r²SCAN predicts that SrPd2P4 [I4/mmm] has a density of states within about 0.2 eV of the Fermi level of 0.153 states/eV per atom. HSE gives ZrTi2Ru3 [P4/mmm] a density of states within about 0.2 eV of the Fermi level of 0.193 states/eV per atom, a shear modulus (Hill average) of 117.6 GPa, a Young's modulus (Hill average) of 300.6 GPa, an elastic constant C11 of 452.8 GPa, an elastic constant C12 of 104.2 GPa and an elastic constant C13 of 116.0 GPa. r2SCAN+SOC predicts that Cu3Sn [P6_3/mmc] (-2% biaxial strain parallel to (0001)) (remark: doubtful) has a density of states within about 0.2 eV of the Fermi level of 0.286 states/eV per atom and an energy relative to the unstrained cell of 6.185 meV/atom. TM predicts that W4Mo3 [R-3m] has a density of states within about 0.2 eV of the Fermi level of 0.491 states/eV per atom. GGA-PBEsol gives Cu2CrO2 [P-3m1] (remark: not the ground state) a density of states within about 0.2 eV of the Fermi level of 0.485 states/eV per atom, a spin polarisation near the Fermi level of 82.10 % and a largest spin moment on one atom of 2.285 μB. HSE gives Ga2BiAs [R3m] a density of states within about 0.2 eV of the Fermi level of 0.035 states/eV per atom. HSE gives CaCu2Sn2 [C2/m] a density of states within about 0.2 eV of the Fermi level of 0.280 states/eV per atom. GGA-PBEsol gives RuCuNiAl3 [P3m1] a density of states within about 0.2 eV of the Fermi level of 0.512 states/eV per atom, a shear modulus (Hill average) of 51.28 GPa, a Young's modulus (Hill average) of 140.0 GPa, an elastic constant C11 of 302.7 GPa, an elastic constant C12 of 124.3 GPa and an elastic constant C13 of 93.32 GPa. DFT-LDA predicts that Sc3CuGa5 [P-62m] has a density of states within about 0.2 eV of the Fermi level of 0.433 states/eV per atom. GGA-PBEsol predicts that CaAg2Ga3 [P6/mmm] has a density of states within about 0.2 eV of the Fermi level of 0.270 states/eV per atom, a Drude plasma energy (mean over directions) of 6.283 eV, a Drude plasma energy (in the basal plane) of 6.204 eV, a Drude plasma energy (along c) of 6.439 eV, a resistivity times mean free path, ρλ (mean over directions) of 12.98 10⁻¹⁶ Ω m² and a resistivity times mean free path, ρλ (in the basal plane) of 13.30 10⁻¹⁶ Ω m². GAM gives BaInPdCd [R3m] a density of states within about 0.2 eV of the Fermi level of 0.696 states/eV per atom and a mean Fermi velocity of 4.432 10⁵ m/s. HSE predicts that GaSb [Fm-3m] has a density of states within about 0.2 eV of the Fermi level of 0.490 states/eV per atom and a mean Fermi velocity of 13.41 10⁵ m/s. r2SCAN+rVV10 gives Ta3NbCr2 [P4/mmm] a density of states within about 0.2 eV of the Fermi level of 1.042 states/eV per atom. SCAN gives TaPt [R-3m] a density of states within about 0.2 eV of the Fermi level of 0.698 states/eV per atom and a mean Fermi velocity of 5.953 10⁵ m/s. HSE predicts that AuMgBi [F-43m] (P = 3 GPa) has a density of states within about 0.2 eV of the Fermi level of 0.195 states/eV per atom and a mean Fermi velocity of 9.028 10⁵ m/s. HISS predicts that HfTiZnIn [P4mm] has a density of states within about 0.2 eV of the Fermi level of 0.694 states/eV per atom and a mean Fermi velocity of 3.633 10⁵ m/s. r²SCAN predicts that V3C4 [Immm] has a density of states within about 0.2 eV of the Fermi level of 0.557 states/eV per atom. DFT-LDA predicts that AgCoSe2 [I-42d] has a density of states within about 0.2 eV of the Fermi level of 0.846 states/eV per atom and a largest spin moment on one atom of 0.000 μB. r²SCAN gives ZrMo2NbN4 [P4/mmm] a density of states within about 0.2 eV of the Fermi level of 0.632 states/eV per atom. WC gives IrPdCuAl [F-43m] (-1% uniaxial strain parallel to [110]) a density of states within about 0.2 eV of the Fermi level of 0.375 states/eV per atom and a mean Fermi velocity of 5.405 10⁵ m/s. LAK gives Sc2AsS [R-3m] a density of states within about 0.2 eV of the Fermi level of 0.386 states/eV per atom and a mean Fermi velocity of 6.132 10⁵ m/s. rev-vdW-DF2 gives Rb2SrIn [P4/mmm] (remark: doubtful) a density of states within about 0.2 eV of the Fermi level of 1.265 states/eV per atom and a mean Fermi velocity of 2.455 10⁵ m/s. MS-B86bl gives Cu2IrMg [P4/mmm] a density of states within about 0.2 eV of the Fermi level of 0.532 states/eV per atom and a mean Fermi velocity of 5.129 10⁵ m/s. mBEEF predicts that BaCaLa2Cu [P4/mmm] has a density of states within about 0.2 eV of the Fermi level of 1.412 states/eV per atom. optB86b-vdW predicts that ScHf4Ti [Amm2] (-1.2% biaxial strain parallel to (100)) has a density of states within about 0.2 eV of the Fermi level of 0.760 states/eV per atom. OFR2 gives CsCl-type CoSi [Pm-3m] a density of states within about 0.2 eV of the Fermi level of 0.782 states/eV per atom, a mean Fermi velocity of 2.422 10⁵ m/s, a spin polarisation near the Fermi level of -66.96 % and a largest spin moment on one atom of 0.705 μB. DFT-LDA predicts that FeCo4Mn [P6/mmm] (+2.4% [0001] uniaxial strain, lateral dimensions fixed) (remark: doubtful) has a density of states within about 0.2 eV of the Fermi level of 1.171 states/eV per atom, a spin polarisation near the Fermi level of -29.67 % and a largest spin moment on one atom of 2.583 μB. r²SCAN predicts that SrAuSb [P-6m2] has a density of states within about 0.2 eV of the Fermi level of 0.223 states/eV per atom and a mean Fermi velocity of 4.312 10⁵ m/s. HSE predicts that BaSrZn2Sn2 [P-3m1] has a density of states within about 0.2 eV of the Fermi level of 0.149 states/eV per atom, a shear modulus (Hill average) of 31.11 GPa, a Young's modulus (Hill average) of 73.75 GPa, an elastic constant C11 of 101.4 GPa, an elastic constant C12 of 19.05 GPa and an elastic constant C13 of 20.12 GPa. GGA-PBEsol predicts that Ba2AuCu [R3m] has a density of states within about 0.2 eV of the Fermi level of 0.669 states/eV per atom, a mean Fermi velocity of 3.530 10⁵ m/s, a shear modulus (Hill average) of 8.26 GPa, a Young's modulus (Hill average) of 21.72 GPa, an elastic constant C11 of 47.73 GPa and an elastic constant C12 of 21.97 GPa. GGA-PBEsol gives Ru5Cu [P-62m] a density of states within about 0.2 eV of the Fermi level of 0.851 states/eV per atom, a shear modulus (Hill average) of 144.9 GPa, a Young's modulus (Hill average) of 376.9 GPa, an elastic constant C11 of 535.4 GPa, an elastic constant C12 of 216.8 GPa and an elastic constant C13 of 188.3 GPa. optB86b-vdW gives ZrTa2Nb3 [P4/mmm] a density of states within about 0.2 eV of the Fermi level of 1.561 states/eV per atom.